DFT results

orthorhombic LaPtSr (No. 62) was studied in r2SCAN+rVV10, where its bulk modulus K equals 47 GPa.
zinc-blende MgSe (F-43m) was studied in r2SCAN+rVV10, where its DOS effective mass of electrons m$_{de}$ equals 0.22 m_0, its hole density-of-states effective mass equals 4.92 m_0, its minimum CB to CB+1 separation ΔE$_{min}$ around the CBM equals 4.31 eV, its effective electron mass m$_{n}$* in the direction of lowest mass equals 0.22 m_0, its maximum directional electron effective mass equals 0.22 m_0 and its absolute CBM offset between spin channels equals 0.00 eV.
CoNiAs2 (P-3m1) was studied in PBEsol, where its calculated bandgap energy equals 0.0 eV.
Within G0W0 from r2SCAN, tetradymite-type Sb$_{2}$SeTe$_{2}$ is found to have a calculated E$_{g}$,dir − E$_{g}$ (G0W0, no excitonic effects) of 0.00 eV.
Ba3BiO (Pm-3m) was studied in r2SCAN, where its ΔE$_{f}$ equals -1.7 eV atom⁻¹.
Within HSE06, chalcopyrite AgGaSe2 (I-42d) is found to have a calculated bandgap energy of 1.4 eV. Measurements on AgGaSe2 (I-42d) find a band gap of 1.8 eV.
Within r2SCAN+rVV10, triclinic Mo$_{7}$RhSe$_{16}$ (No. 1) (remark: the magnetic order is undecided) is found to have a maximum local magnetic moment of 0.32 μ_B, a saturation magnetization of 0.02 T and an energetic preference for ferromagnetism over the lowest-lying alternative ordering of 0.0 meV per magnetic atom.
cubic CaRh$_{4}$Th (No. 216) was studied in r2SCAN, where its shear modulus equals 54 GPa and its E equals 145 GPa.
tetragonal AsO$_{32}$V$_{8}$Y$_{7}$ (No. 82) was studied in r2SCAN, where its atomic volume equals 12 Å³ per atom.
Within the study of adsorption in BEEF-vdW (on RPBE's structures), C54 titanium digermanide(111) surface (No. 70) (slab: large) is found to have a BEEF-vdW ensemble uncertainty in the O adsorption energy of 0.60 eV.
SrCaSn (Pnma) (no spin) was studied in r2SCAN, where its ΔE$_{f}$ equals -0.7 eV atom⁻¹.
Within r2SCAN, tetragonal BaGeN (No. 129) is found to have a ΔE$_{f}$ of -0.6 eV atom⁻¹.
Within r2SCAN, HfZrP (Pnma) is found to have a calculated bandgap energy of 0.0 eV.
Within r2SCAN, cubic GaLi(111) surface (No. 227) is found to have a work function φ of 3.0 eV.
Within r2SCAN+rVV10, orthorhombic CdCsLaS$_{3}$ (No. 63) is found to have an ionisation energy of a hydrogen-like donor of 64.18 meV, an effective Bohr radius of a hydrogenic donor of 11.4 Å and a static dielectric constant for point-charge screening of 10.2.
A neutral missing Sc atom in tetragonal CuPt$_{2}$Sc (No. 123) was studied in r2SCAN with the RPA's correction, where its Sc vacancy formation energy with RPA correction equals 3.75 eV.
Within derived from HSE06, and from the study of self-trapping (r2SCAN, with the carrier's self-interaction removed), with any spin-orbit correction, Sc3AlO6 (R-3) is found to have a calculated energy gap, corrected for any spin-orbit coupling, minus the depth of the self-trapped hole (STH) state measured from the VBM of 4.81 eV.
monoclinic BaIn$_{3}$Mg$_{9}$ (No. 12) was studied in r2SCAN, where its shear modulus equals 26 GPa and its E equals 64 GPa.
Within r2SCAN+rVV10, Zn at an interstitial site in tetragonal Ga$_{4}$Sb$_{2}$SnTe (No. 121) is found to have a change in total cell magnetisation on addition of one zinc atom of 0.00 μ_B.
Within r2SCAN0, triclinic Ca$_{16}$MnO$_{48}$Zr$_{15}$ (No. 2) is found to have a ΔE$_{f}$ of -3.6 eV atom⁻¹.
Within r2SCAN, B at an interstitial site in tetragonal HfNTa (No. 129) is found to have a binding energy of a single interstitial B atom of -0.74 eV, a relaxation volume of one B interstitial of 7.5 Å3 and a change in total cell magnetisation on addition of one boron atom of 0.00 μ_B.
Within r2SCAN, Na2BeSnS4 (I-4) is found to have an ionisation energy of a hydrogen-like donor of 109.6 meV, an effective Bohr radius of a hydrogenic donor of 8.4 Å and a static dielectric constant for point-charge screening of 8.0.
Within r2SCAN+rVV10, a neutral missing Se atom in monoclinic Cd$_{2}$Mg$_{2}$SeTe$_{3}$ (No. 5) is found to have a net magnetic moment of the vacancy supercell relative to the pristine supercell of 0.00 μ_B.
triclinic Nb$_{12}$PbSe$_{16}$ (No. 2) was studied in r2SCAN+rVV10, where its shear modulus equals 56 GPa and its E equals 138 GPa.